DFT results

surface reaction CHCHCH_ads → CHCHC_ads + H_ads on single-crystal Rh(211) by harmonic transition-state theory on r2SCAN+rVV10//rev-vdW-DF2 (remark: the same calculation in rev-vdW-DF2 missed its lab check on barriers; the slab's lower magnetic state isn't used) → log10 of the forward rate constant in s⁻¹ (200 °C) 12.2, log10 of the forward rate constant in s⁻¹ (300 °C) 12.4, log10 of the forward rate constant in s⁻¹ (400 °C) 12.5, log10 of the backward rate constant in s⁻¹ (300 °C, per site at unit coverages) 6.1
bulk Sc2O3 [Ia-3], etch reaction 1/2 Sc2O3(s) + 3 HCOOH(g) → Sc(HCOO)3(g) + 1.5 H2O(g) by r2SCAN+rVV10 → overall reaction energy per atom removed 0.77 eV
C6* (chain) → CCCCC* + C* on Ir(211), chain-C6: a chain of bare carbon atoms by r2SCAN+rVV10//rev-vdW-DF2 (remark: the same calculation in rev-vdW-DF2 missed its lab check; a much lower path may exist) → activation barrier from the adsorbed reactant 1.45 eV
gas-phase dissociative ionization e⁻ + In(OMe)2 → In(OMe) + OCH3⁺ (rearranged) + 2 e⁻ by CCSD(T)//ωB97X-D3(BJ) (remark: not checked against measurements) → thermochemical threshold energy at 0 K 8.26 eV
amorphous InGaZnO_x (In/Ga/Zn molar ratio 1/2/1), Ga atom (bonded to 4 O; 2.47 Å from the defect) at interstitial H (charge -1; as a hydroxyl; nearest metals Zn at 2.3 Å, Zn at 2.4 Å, Ga at 2.5 Å, In at 2.7 Å and In at 3.0 Å) by HSE06 on r2SCAN geometries (remark: such values missed their lab check; a learned potential made the glass; metals trap two of the electrons, and in HSE06 such forms are almost never as stable as charge +1) → quadrupole coupling C_Q of ⁷¹Ga -14.4 MHz
h-BN [P63/mmc], Si on N's site by DD-RSH-CAM (remark: a charge may not be stable; this method missed its lab check) → transition level above valence band (-1/-2) 6.46 eV, transition level below conduction band (-1/-2) 0.27 eV
gaseous La(iPrCp), name: (isopropylcyclopentadienyl)lanthanum by B2GP-PLYP-D3(BJ)//ωB97X-D3(BJ) (remark: not checked against measurements; a ground state's spin is unsure; spin-contaminated) → vertical electron affinity 0.46 eV, adiabatic electron affinity 0.53 eV
cleavage of the Pt(CO)(PH₃)–CO bond in gas-phase Pt(CO)₂(PH₃) by ωB97M-V//ωB97X-D3(BJ) (remark: not checked against measurements) → bond dissociation energy at 0 K 0.97 eV
tetragonal copper dialuminide [I4/mcm, No. 140], substitutional-interstitial Ti-F pair (Ti on the Al site), θ-phase supercell with 96 lattice sites by RPBE on rescaled r2SCAN geometries (remark: not checked against measurements; the interaction reaches far, so further shells and periodic images may matter; only an order of magnitude, with no vibrational entropy) → log10 of the equilibrium pairing constant (the pairs' concentration over the product of the lone atoms', all per host atom, in dilute solution at 100 °C) 2.9, log10 of the equilibrium pairing constant (the pairs' concentration over the product of the lone atoms', all per host atom, in dilute solution at 400 °C) 1.9
amorphous InGaZnO_x (In/Ga/Zn molar ratio 5/1/6), O atom (bonded to 4 In; 3.17 Å from the defect) at an O vacancy holding one H (charge +1; as H on metal; the missing O was bonded to 4 In; nearest metals In at 1.9 Å, In at 2.3 Å, In at 2.3 Å, In at 2.4 Å and In at 3.8 Å) by DFT-r2SCAN (remark: such values missed their lab check; a learned potential made the glass; the sign means little, as η is near 1) → quadrupole coupling C_Q of ¹⁷O -1.55 MHz, field-gradient asymmetry η 0.99
NiCp adsorbed on Al/Ni-terminated NiAl(110) precovered with 3.2 I per nm², 0.94 nm² cell by rev-vdW-DF2 (remark: this method missed its lab check on clean surfaces) → formation energy (against Ni(s), CH4(g) and H2(g)) 4.80 eV, change in adsorption energy from the clean surface (positive if weaker) -0.15 eV
m-ZrO₂ (space group P21/c) with substitutional La at 6.25% and Al at 6.25% of cation sites plus charge-compensating vacancies at 3.12% of O sites, no applied stress, one SQS realization with cell contents Zr₂₈La₂Al₂O₆₂ by r2SCAN+rVV10 → effective coordination number of La 6.7, mean bond length of La 2.389 Å, effective coordination number of Zr 6.5, mean bond length of Zr 2.136 Å, effective coordination number of Al 5.3, mean bond length of Al 1.917 Å